Simulation summary

W3Pt (space group Pm-3n)
functional: optB88-vdW
density of states within about 0.2 eV of the Fermi level: 0.922 states/eV per atom

Zr2NiGeSi (space group C2/m), biaxially strained by -2.4% in the (001) plane
functional: HISS
density of states within about 0.2 eV of the Fermi level: 0.386 states/eV per atom

IrCoAl2 (space group P4/mmm), +3% (001) biaxial strain, out-of-plane dimension fixed
functional: HSE
density of states within about 0.2 eV of the Fermi level: 0.213 states/eV per atom
spin polarisation near the Fermi level: -2.99 %
largest spin moment on one atom: 1.242 μB

BaYFe2O5 (space group P4/mmm)
functional: HLE17
density of states within about 0.2 eV of the Fermi level: 0.183 states/eV per atom
spin polarisation near the Fermi level: -52.06 %
largest spin moment on one atom: 3.762 μB

Hf2Zr2NbN5 (space group R-3m), cell parameters taken from Hf2Ti2NbN5
functional: HISS
remark: doubtful
density of states within about 0.2 eV of the Fermi level: 0.234 states/eV per atom

YCo (space group Cmcm)
functional: TPSS
density of states within about 0.2 eV of the Fermi level: 1.077 states/eV per atom
mean Fermi velocity: 1.669 10⁵ m/s

RhAgPtAl5 (space group P3m1)
functional: r²SCAN
density of states within about 0.2 eV of the Fermi level: 0.183 states/eV per atom

LiY2Cu2 (space group P4/mbm), P = 4 GPa
functional: HISS
remark: doubtful
density of states within about 0.2 eV of the Fermi level: 0.689 states/eV per atom

TiMoCo3Pt3 (space group P-4m2), biaxially strained by -2.25% in the (001) plane
functional: r2SCAN-L
density of states within about 0.2 eV of the Fermi level: 0.784 states/eV per atom
spin polarisation near the Fermi level: -35.71 %
largest spin moment on one atom: 1.534 μB

TiCoPtAl (space group Pmma), ε_[010] = +1.5%, uniaxial
functional: rSCAN
density of states within about 0.2 eV of the Fermi level: 0.659 states/eV per atom

SrNiCuSi (space group P63mc), -0.8% uniaxial strain along [11-20]
functional: r²SCAN
density of states within about 0.2 eV of the Fermi level: 0.403 states/eV per atom
energy relative to the unstrained cell: 0.501 meV/atom
uniaxial stress, positive in tension: -1.180 GPa

In2Se (space group P-3m1)
functional: HSE
density of states within about 0.2 eV of the Fermi level: 0.271 states/eV per atom
mean Fermi velocity: 9.926 10⁵ m/s

1T-NbTe2, ε_[11-20] = -2.4%, uniaxial
functional: r²SCAN
density of states within about 0.2 eV of the Fermi level: 0.619 states/eV per atom
mean Fermi velocity: 4.676 10⁵ m/s

ZnY2Pd3 (space group P4/mmm), -1% biaxial strain in the (001) plane
functional: WC
remark: doubtful: the k-mesh, or the interpolation on it, may be too coarse
density of states within about 0.2 eV of the Fermi level: 0.506 states/eV per atom

LaTaSbO6 (space group P312), cell parameters taken from LaRuSbO6
functional: vdW-DF-cx
density of states within about 0.2 eV of the Fermi level: 0.470 states/eV per atom

Co2Pt3Ni2 (space group I4mm), ε_[110] = -1.2%, uniaxial
functional: r²SCAN
density of states within about 0.2 eV of the Fermi level: 0.918 states/eV per atom
spin polarisation near the Fermi level: -63.68 %
largest spin moment on one atom: 2.178 μB
energy relative to the unstrained cell: 1.115 meV/atom
uniaxial stress, positive in tension: -2.262 GPa

Sb3InTe6 (space group R3m)
functional: BLYP
density of states within about 0.2 eV of the Fermi level: 0.054 states/eV per atom

VMn2 (space group I4/mmm)
functional: DFT-LDA
density of states within about 0.2 eV of the Fermi level: 1.136 states/eV per atom
mean Fermi velocity: 3.218 10⁵ m/s

Mg3Ni2PdGa3 (space group P-6), +2% strain along [11-20], no Poisson relaxation
functional: vdW-DF
density of states within about 0.2 eV of the Fermi level: 0.440 states/eV per atom

Ag4SO5 (space group I4/m)
functional: GGA-PBEsol
density of states within about 0.2 eV of the Fermi level: 0.488 states/eV per atom

Ca2MgRu2 (space group Immm)
functional: r²SCAN
density of states within about 0.2 eV of the Fermi level: 0.316 states/eV per atom
shear modulus (Hill average): 32.43 GPa
Young's modulus (Hill average): 85.04 GPa
Poisson's ratio (Hill average): 0.311
longitudinal speed of sound in a polycrystal: 5.039 km/s
transverse speed of sound in a polycrystal: 2.639 km/s

In3N2As (space group I4/mmm)
functional: AM05
density of states within about 0.2 eV of the Fermi level: 0.278 states/eV per atom

Mn2MoS2Se4 (space group P3m1)
functional: vdW-DF-cx
density of states within about 0.2 eV of the Fermi level: 0.581 states/eV per atom
spin polarisation near the Fermi level: -35.73 %
largest spin moment on one atom: 2.634 μB

Hf5NbC3 (space group P31m)
functional: r2SCAN+D3(BJ)+SOC
density of states within about 0.2 eV of the Fermi level: 0.726 states/eV per atom